{"compound": "MoRu₃Al₂", "space_group": "Cmmm", "method": "r²SCAN+SOC", "density of states within about 0.2 eV of the Fermi level [states/eV per atom]": 0.322}